| compound | space group | case | method | remark | V/N [Å³/atom] |
|---|---|---|---|---|---|
| Ti2W3Ni | #5 | at 8 GPa | EAM (force field) | doubtful: it relaxed to a cell whose proportions differ from the given one's by over 8% | 15.3 |